Calculated properties

Within r²SCAN, tetragonal V$_{3}$FeRu$_{2}$ in P4/mmm is found to have a volume-normalized absorption cross section of a small nanosphere in water (400–700 nm) of 7.2 μm²/μm³ and a volume-normalized absorption cross section of a small nanosphere in water (700–1350 nm) of 4.1 μm²/μm³.

Within r2SCAN shifted to the HSE06 gap, monoclinic Cs$_{2}$TlF$_{5}$ in C2/m is found to have a threshold energy for direct absorption of 1 per micrometer of 5.45 eV, a calculated onset energy in excess of the band gap E$_{g}$ of 0.41 eV, a threshold energy for direct absorption of 10 per micrometer of 5.87 eV, an optical absorption coefficient for vertical transitions at a wavelength of 589 nm of 0.00 per μm and an ideal solar cell efficiency η (thickness L = 0.5 μm, direct absorption) of 0.0 %.

tetragonal Sr$_{2}$Pt$_{4}$In$_{3}$Ga in P$\bar{4}$m2 was studied in r²SCAN, where its bare conduction-electron plasma energy E$_{p}$ equals 4.54 eV, its unscreened plasma energy (minimum over polarisation directions) equals 3.05 eV, its lowest bulk plasmon energy equals 10.92 eV, its plasmonic figure of merit −ε′/ε″ at 633 nm equals 0.71, its solar energy absorption of an opaque layer equals 33 % and its luminous transmittance of a 10 nm thick film equals 35 %.

Within r²SCAN, tetragonal Sc$_{3}$Ru$_{2}$Cd in P4/mmm is found to have a position of the reflectivity dip of 420 nm and a minimum reflectance of the dip of 40 %.